First-principles data

r²SCAN predicts that Cu5NiAl6 [#10] (remark: doubtful) has a density of states within about 0.4 eV of the Fermi level of 0.212 states/eV per atom.